With r2SCAN, we obtain for a Zn atom (bonded to 4 O at 1.88 to 2.11 Å) in amorphous InGaZnO4 quenched at 3 K/ps (defect-free, quenched sample 3) (remark: such values missed their lab check; a learned potential made the glass) a QCC C_Q for Zn-67 of 27.1 MHz and an EFG asymmetry parameter η of 0.64.